compound; space group; method; smallest HSE06 direct gap between the first and second conduction bands near the band edge (up to 5 eV) [eV]
Be2GeSiN4; Pmn21; HSE06; 0.63